Calculated properties

Q: What does r2SCAN+SOC give for Mg2RhNiSb2 (C2/c)?
A: The density of states within about 0.4 eV of the Fermi energy is 0.547 states/eV per atom.

Task: estimate the hybrid DFT (HSE06) result for Nb (niobium) (Im-3m).
Answer: density of states within about 0.4 eV of the Fermi energy 1.199 states/eV per atom

Task: estimate the DFT (PBEsol) result for Cd substituting for Sn (next to 4 In, 6 Mg and 2 Sn) in Mg3In2Sn3 (P-1) (1 in 12).
Answer: density of states within about 0.4 eV of the Fermi energy 0.396 states/eV per atom

Task: estimate the DFT (r2SCAN) result for substitutional lanthanum on the barium site (site 2 of 2) in Ba3NbFe2O9 (P-3m1) (16.7% La-doped).
Answer: density of states within about 0.4 eV of the Fermi energy 0.127 states/eV per atom, spin polarisation near the Fermi level 69.96 %, total magnetic moment per cell 19 Bohr magnetons and maximum local spin moment 3.956 Bohr magnetons

Task: estimate the SG4 result for Y8RuCu2 (C2/m).
Answer: density of states within about 0.4 eV of the Fermi energy 0.875 states/eV per atom

Task: estimate the rVV10 result for Hf2ZrPdNiCuAl3 (Pm).
Answer: density of states within about 0.4 eV of the Fermi energy 0.605 states/eV per atom

Task: estimate the AM05 result for a neutral vacancy on the cobalt sublattice in TaRuCo (P6_3/mmc) (supercell size: 36 atoms).
Answer: density of states within about 0.4 eV of the Fermi energy 0.739 states/eV per atom

Q: What does DFT (r2SCAN) give for La3GeSe2 (Immm)?
A: The density of states within about 0.4 eV of the Fermi energy is 0.351 states/eV per atom.

Q: What does hybrid DFT (HSE06) give for substitutional indium on the gallium site (8-fold site) in MgNi4Ga3 (R-3m) (site fraction 1/12)?
A: The density of states within about 0.4 eV of the Fermi energy is 0.295 states/eV per atom.

Q: What does vdW-DF give for La2Ir4CuGa3 (P-4m2)?
A: The density of states within about 0.4 eV of the Fermi energy is 0.456 states/eV per atom.

Task: estimate the DFT (r2SCAN) result for Ba3RuN3 (P63/m).
Answer: density of states within about 0.4 eV of the Fermi energy 0.726 states/eV per atom

Task: estimate the r2SCAN+rVV10 result for Mg substituting for Mn (next to 6 Co and 2 Mn) in Mn4Co3 (R-3) (1 in 16).
Answer: density of states within about 0.4 eV of the Fermi energy 0.822 states/eV per atom, spin polarisation near the Fermi level 44.09 %, total magnetic moment per cell 59.91 Bohr magnetons and maximum local spin moment 3.608 Bohr magnetons

Q: What does HISS give for substitutional chlorine on the selenium site (site 1 of 2) in Zr6C2NSe3 (C2/m) (site fraction 1/9)?
A: The density of states within about 0.4 eV of the Fermi energy is 0.351 states/eV per atom.

Task: estimate the DFT (r2SCAN) result for substitutional bromine on the tellurium site in CuCo2Te4 (I4_1/amd) (site fraction 1/16).
Answer: density of states within about 0.4 eV of the Fermi energy 0.338 states/eV per atom

Task: estimate the hybrid DFT (HSE06) result for a neutral titanium self-interstitial in TiNbAlN (P-6m2) (supercell size: 32 atoms).
Answer: density of states within about 0.4 eV of the Fermi energy 0.383 states/eV per atom

Task: estimate the DFT (r2SCAN) result for a neutral Te vacancy (6-fold site) in Ca6LaTe8 (I4/mmm) (30-atom cell).
Answer: density of states within about 0.4 eV of the Fermi energy 0.019 states/eV per atom